{"formula": "Al₀.₂₅Ga₀.₇₅N coherently grown on (0001)-oriented GaN", "case": "Al atom (bonded to 3 N at 1.81 to 1.82 Å; 2.4 Å from the defect's centre; 0.8 Å into the Al0.25Ga0.75N from the interface at the N face (000-1) of GaN) at an N vacancy (charge +3; 1.6 Å into the Al0.25Ga0.75N from the interface at the N face (000-1) of GaN) in a stack", "xc": "r²SCAN ΔSCF on HSE06 geometries", "remark": "atoms' shifts narrowly missed their lab check; one small model of the interface; the alloy is an ordered stand-in; the frozen core made Al's shifts 12% off in test molecules", "Al 2p core-level shift relative to the same atom in the defect-free structure [eV]": 1.66}
{"formula": "(213̄1) twin interface in Ti (hcp)", "xc": "DFT (r2SCAN)", "remark": "not checked against measurements; r2SCAN puts another bulk phase lower; may depend on the cell's size; the boundary is a wide layer", "work of separation W_sep to relaxed, clean crystal surfaces [J/m2]": 3.42}
{"formula": "gas-phase dissociative ionization e⁻ + Hdmamp → (CH3)2NCHC(CH3)2OH + H⁺ + 2 e⁻", "case": "parent molecule: 1-dimethylamino-2-methyl-2-propanol", "xc": "CCSD(T)//ωB97X-D3(BJ)", "thermochemical reaction threshold ΔE(0 K) [eV]": 17.54}
{"formula": "amorphous In-Ga-Zn oxide (In:Ga:Zn = 2:1:2)", "case": "Zn atom (bonded to 4 O at 1.95 to 2.12 Å), defect-free, quenched sample 5", "xc": "LAK on r²SCAN geometries", "remark": "such values missed their lab check; a learned potential made the glass", "zinc-67 quadrupolar coupling C_Q [MHz]": 19.9}
{"formula": "vapor-phase conversion of IrH₃F₃ and AlH₃ into IrH₄F₂ and AlH₂F by exchange of ligands", "xc": "ωB97X-D3(BJ)", "remark": "a species has a lower, rearranged form", "Ir-H distance (new bond, first product) [Å]": 1.64, "Mayer bond order of the new Ir-H bond in the first product": 0.79, "Ir Hirshfeld charge (first product) [e]": 0.41}
{"formula": "amorphous In-Ga-Zn oxide (In:Ga:Zn = 2:1:3)", "case": "O atom (bonded to 1 In and 3 Zn; 2.73 Å from the defect) at an O vacancy holding two H (charge +2; as one H on metal and a hydroxyl; the missing O was bonded to 3 In and 1 Zn; nearest metals In at 2.1 Å, In at 2.1 Å, Zn at 2.5 Å, In at 2.6 Å and Zn at 3.2 Å)", "xc": "HSE06 on r²SCAN geometries", "remark": "such values missed their lab check; a learned potential made the glass", "C_Q (e²qQ/h) of ¹⁷O [MHz]": -0.81}
{"formula": "reconstructed hydroxylated (0001) surface of hexagonal La₂O₃, carrying OH groups, following adsorption of 3.3 HF per nm²", "case": "in-plane supercell area: 1.20 nm2", "xc": "r²SCAN+rVV10", "remark": "a rebuilt layer, which a real surface needn't reach; from a provisional projection", "initial-state average ICOHP of the back bonds to O left unbroken, for surface La that gains 1 added F neighbours [eV]": -3.08, "ICOHP_avg,after of retained La–O back bonds for surface La coordinated by 1 added F [eV]": -2.94}
{"formula": "rock-salt MgO:Nb,Li with 1 Nb_Mg and 3 Li_Mg in 16 formula units", "case": "lowest arrangement found, stress-free, space group Fmm2, pseudocubic axes a ≤ b ≤ c", "xc": "r²SCAN+rVV10", "remark": "not checked against measurements; includes local shifts around the defects", "average polar shift of Mg in the a direction [Å]": 0.000, "average polar displacement of Mg along b [Å]": 0.006, "mean polar displacement Δ_Mg along c [Å]": 0.006, "formal-charge ionic polarization [μC cm⁻²]": 1.2}
{"formula": "α-In₂Se₃-type Al₂SSe₂ monolayer ordered Se-Al-S-Al-Se upward", "case": "coherent reversal path at constant lattice", "xc": "DFT (r2SCAN)", "remark": "not checked against measurements", "E_b for polarization switching [meV per 5-atom cell]": 204.21}
{"formula": "Si₂N₂O", "sg": "Cmc2₁", "case": "oxygen–boron complex (O(N)–B(Si)), charge +1, spin 1/2, about C1 symmetry, nucleus: Si with 1 O at 1.60 Å and 3 N at 1.69 to 1.82 Å, 1.82 Å from the atom with the most spin", "xc": "hybrid DFT (HSE06)", "remark": "the isotropic part lacks core polarization", "²⁹Si principal hyperfine coupling constant (smallest in magnitude) [MHz]": 24.0, "intermediate-magnitude principal value of the ²⁹Si hyperfine tensor [MHz]": 24.5, "largest-magnitude principal value of the ²⁹Si hyperfine tensor [MHz]": 25.2}
{"formula": "amorphous indium gallium zinc oxide with an atomic ratio of In:Ga:Zn = 1:3:6", "case": "O atom (bonded to 2 In and 2 Zn; 3.72 Å from the defect) at an O vacancy (charge 0; the missing O was bonded to 3 In and 1 Zn; nearest metals In at 2.0 Å, Zn at 2.4 Å, In at 2.5 Å, In at 2.5 Å and In at 3.0 Å)", "xc": "DFT (r2SCAN)", "remark": "not checked against measurements; a learned potential made the glass; it may ionize in a larger cell; with the core hole its sign may differ", "initial-state ΔBE(O 1s) vs. the O mean in the defect-free film [eV]": 0.13, "initial-state O 1s core-level binding energy shift relative to the same atom in the defect-free structure [eV]": -0.21}
{"formula": "perovskite BaZrO3 with 1 Y for Zr and 1 interstitial H in 8 formula units", "case": "lowest arrangement found, stress-free, space group P1", "xc": "DFT (LDA)", "remark": "not checked against measurements", "calculated electronic band gap [eV]": 3.16}
{"formula": "CH₃CHNCH₃ on Al-terminated NiAl(100)", "xc": "detailed balance with unit sticking on r²SCAN+rVV10//rev-vdW-DF2", "remark": "the same calculation in rev-vdW-DF2 missed its lab check on binding energies", "log10(k_d/s⁻¹) for desorption at 200 °C": -9.4, "log10(k_d/s⁻¹) for desorption at 300 °C": -4.6, "log10(k_d/s⁻¹) for desorption at 400 °C": -1.3}
{"formula": "amorphous indium gallium zinc oxide with an atomic ratio of In:Ga:Zn = 3:2:1", "case": "O atom (bonded to 1 In and 2 Ga; 3.89 Å from the defect) at interstitial H (charge -1; as H on metal; nearest metals In at 1.9 Å, In at 1.9 Å, Zn at 2.3 Å, In at 2.7 Å and Ga at 3.3 Å)", "xc": "LAK on r²SCAN geometries", "remark": "such values missed their lab check; a learned potential made the glass; usually not the lowest form at this charge", "C_Q (e²qQ/h) of ¹⁷O [MHz]": 4.49}
{"formula": "CaF2", "sg": "Fm-3m", "case": "Na on Ca's site, net spin 1 μB at charge 0 and 0 μB at charge -1", "xc": "HISS", "remark": "from an extrapolated curve; such values missed their lab check", "reorganization energy in charge state 0, from the optimized geometry of charge state -1 [eV]": 2.26, "Huang-Rhys parameter for charge state 0, from the relaxed geometry of charge state -1": 46}
{"formula": "amorphous Ga-Zn-O with Ga:Zn = 1:1", "case": "Ga atom (with a share of the trapped electrons; neighbours O at 1.87, 1.89 and 2.10 Å; nearest metal Ga at 2.55 Å; 1.47 Å from the defect) at an O vacancy (charge 0; the missing O was bonded to 2 Ga and 1 Zn; nearest metals Ga at 1.5 Å, Ga at 1.7 Å, Ga at 3.5 Å, Ga at 3.6 Å and Zn at 3.6 Å)", "xc": "r²SCAN ΔSCF", "remark": "not checked against measurements; a learned potential made the glass; includes a lasting rearrangement of the glass", "Ga 2p BE shift vs. mean Ga BE of the defect-free film [eV]": 0.13}
{"formula": "B migration along the Σ9 (114)[11̄0] symmetric tilt GB of bcc W", "xc": "DFT (PBEsol)", "remark": "the same calculation in r2SCAN missed its lab check", "E_a along [11̄0], with any defect formation energy included [eV]": 2.15, "E_a along [221̄], with any defect formation energy included [eV]": 4.35, "activation energy difference relative to bulk diffusion, along the easiest direction [eV]": 0.55, "Q_gb − Q_v + E_seg (minimum over directions, E_seg < 0 for segregation) [eV]": -3.60}
{"formula": "Si₂H₆(a) → SiH₃SiH₂(a) + H(a) on the Mo(321) surface with a preadsorbed chlorine density of 7.2 atoms/nm²", "case": "periodic surface cell of 1.11 square nanometres", "xc": "RPBE//rev-vdW-DF2", "remark": "the layer rearranges into a higher form than its reference, and a lower one may exist", "apparent activation energy relative to the gas-phase reactant [eV]": 0.80}
{"formula": "the gas-phase dissociative electron attachment e⁻ + ScCp2(SiH3) → ScCp(SiH3)⁻ + Cp", "xc": "ωB97M-V//ωB97X-D3(BJ)", "remark": "not checked against measurements; a ground state's spin is unsure", "thermochemical reaction threshold ΔE(0 K) [eV]": 3.82}
{"formula": "adsorbate-free Ir(111)", "case": "N atom (bonded to C and Ta, and to Ir of the surface) of intact adsorbed Ta(NtBu)(NEt2)3, surface concentration Γ = 0.63 nm⁻²", "xc": "r²SCAN ΔSCF on r²SCAN+rVV10 geometries", "remark": "its lab check passed, but had no case like this", "E_B(N 1s) (E_F = 0, calibrated to one experimental line) [eV]": 396.83}
{"formula": "Ru₂Al₃", "sg": "I4/mmm", "case": "solute Co atoms, Δμ_i ≤ 0 and vacancy E_f ≥ 0 as the only bounds on the rich limits, no limits from other compounds", "xc": "RPBE on r²SCAN geometries", "remark": "the same calculation in r2SCAN missed its lab check; this route is in doubt", "equilibrium activation energy for diffusion by the Ru vacancy mechanism, relative to its most stable site (Ru-rich limit) [eV]": 5.19, "Ru-rich equilibrium activation enthalpy of diffusion via V_Al, with its most stable site as the zero of energy [eV]": 2.65, "Al-rich equilibrium activation enthalpy of diffusion via V_Ru, with its most stable site as the zero of energy [eV]": 3.51, "equilibrium activation energy for diffusion by the Al vacancy mechanism, relative to its most stable site (Al-rich limit) [eV]": 6.58}
{"formula": "amorphous indium gallium zinc oxide with an atomic ratio of In:Ga:Zn = 3:1:1", "case": "In atom (bonded to 5 O at 2.02 to 2.31 Å), sample 7, generated by quenching, no defect introduced", "xc": "r²SCAN with semicore states", "remark": "such values missed their lab check, which had only other elements; a learned potential made the glass", "indium-115 quadrupolar coupling C_Q [MHz]": 280}
{"formula": "Ge-substituted BAs (F-43m, 1.56% Ge occupancy on the B site, 5.7×10²⁰ cm⁻³)", "case": "regularly spaced neutral dopants, constrained to the pristine r2SCAN cell, no SO coupling", "xc": "TASK on r²SCAN geometries", "remark": "not checked against measurements", "height of the Fermi level above the conduction band bottom in the undoped crystal with the same free-electron density and a uniform neutralising background [eV]": 0.205}
{"formula": "H migration at Ru(101̄0) (toward the bulk)", "case": "H adlayer of 14.4 atoms nm⁻² (10 per cell), least tightly bound atom moving from its most stable site up to 2.15 Å deep into the most stable site between 2.15 and 4.3 Å deep, others staying on the surface, no tunneling", "xc": "BEEF-vdW + harmonic transition-state theory on rescaled rev-vdW-DF2 geometries and vibrations", "remark": "not checked against measurements", "lg(k/s⁻¹) at 200 °C": 5.2, "lg(k/s⁻¹) at 300 °C": 6.6, "lg(k/s⁻¹) at 400 °C": 7.5}